Calculated properties

Formula & System & Functional & Closest bonding distance of adsorbate Ta to surface Rh [angstrom] \\
\hline
TaF5 adsorbed on bare Rh(111) & coverage 1.01 per nm², intact & vdW-DF2 & 2.87 \\